## GeSiO4 in Cmmm, -1% axial strain in the [100] direction
PBEsol results
lowest zone-center optical phonon frequency (negative if imaginary): 178.3 1/cm
one-third of the trace of the high-frequency dielectric tensor: 3.877

## SnSSe in P6_3mc, +1.5% (0001) biaxial strain
PBE+D3(BJ) results
lowest zone-center optical phonon frequency (negative if imaginary): 24.45 1/cm

## hcp lithium, -2% axial strain in the [11-20] direction
PBE results
remark: doubtful
lowest zone-center optical phonon frequency (negative if imaginary): 104.6 1/cm

## Ir3Co5 in Fmm2
SevenNet-0 (machine-learned potential) results
lowest zone-center optical phonon frequency (negative if imaginary): 72.51 1/cm